DFT results

| crystal | space group | case | theory | remark | ²⁷Al Fermi contact coupling A<sub>iso</sub> [MHz] | b(²⁷Al) = (A<sub>∥</sub> − A<sub>iso</sub>)/2 [MHz] |
|---|---|---|---|---|---|---|
| w-AlN | - | hafnium–sulfur complex (Hf<sub>Al</sub>–S<sub>N</sub>), charge +1, spin 1/2, about Cs symmetry, nucleus: Al with 3 N at 1.85 to 1.86 Å and 1 S at 2.21 Å, 3.83 Å from the atom with the most spin | DD-PBE0 on HSE06 geometries | the isotropic part lacks core polarization | 42.7 | 3.74 |
| θ-Al2O3 | C2/m | N on O's site next to interstitial H, charge -1, spin 1/2, on the O site with 3 Al at a mean 1.83 Å, about Cs symmetry, nucleus: Al with 6 O at 1.82 to 2.01 Å, 4.1 Å from the atom with the most spin, mean of 2 alike | PBEsol on HSE06 geometries | this charge is never the stable one; the isotropic part lacks core polarization | 53.0 | 0.95 |